Q: What does PBEsol give for Ba7O48PbW16 (C2/m)?
A: The mass per unit volume is 7.60 g/cm^3.

Task: estimate the r²SCAN result for BCa3O3P (P6_3/mmc).
Answer: mass per unit volume 2.66 g/cm^3, decomposition energy ΔEd (compound minus competing phases) -13 meV per atom and energy of cohesion 5.64 eV/atom

Task: estimate the r²SCAN result for Mo2Ni6P3 (Pmmn).
Answer: mass per unit volume 8.36 g/cm^3, decomposition energy ΔEd (compound minus competing phases) -1 meV per atom, energy of cohesion 4.97 eV/atom and density of states at the Fermi energy 0.62 per eV per atom
Experiment gives Mo2Ni6P3 (orthorhombic) a density of 7.63 g/cm³ (directly measured density).

Task: estimate the r²SCAN result for 4Hb-tantalum disulfide.
Answer: mass per unit volume 6.68 g/cm^3, decomposition energy ΔEd (compound minus competing phases) 6 meV per atom, energy of cohesion 5.82 eV/atom and density of states at the Fermi energy 0.42 per eV per atom
As measured, TaS2 (hexagonal, P63/mmc) has a density of 6.86 g/cm³. As measured, TaS2 (phase not stated) has a cohesive energy of 5.87 eV per atom.

Task: estimate the r2SCAN+U+rVV10 result for Cu5O2(PO4)2 (P-1).
Answer: mass per unit volume 4.89 g/cm^3

Q: What does r²SCAN give for Ca4O5Zn (I4)?
A: The mass per unit volume is 3.91 g/cm^3, the decomposition energy ΔEd (compound minus competing phases) is 60 meV per atom and the energy of cohesion is 5.24 eV/atom.

Q: What does r2SCAN+rVV10 give for BeCd4Te5 (I-4m2)?
A: The mass per unit volume is 5.68 g/cm^3, the decomposition energy ΔEd (compound minus competing phases) is 39 meV per atom and the energy of cohesion is 2.62 eV/atom.

Task: estimate the r2SCAN+rVV10 result for Nd2PdTe3 (Pnma).
Answer: mass per unit volume 7.67 g/cm^3 and decomposition energy ΔEd (compound minus competing phases) -9 meV per atom